{"formula": "SnGe6", "sg": "Imm2", "case": "As substituting for Ge (site 2 of 7), 1 in 24", "xc": "hybrid DFT (HSE06)", "density of states within about 0.4 eV of the Fermi level [states/eV per atom]": 0.137}
{"formula": "Al2Cu4HfCa", "sg": "P-6m2, #187", "case": "Ti_{Hf} defect, 1 out of 4", "xc": "DFT (r2SCAN)", "density of states within about 0.4 eV of the Fermi level [states/eV per atom]": 0.422}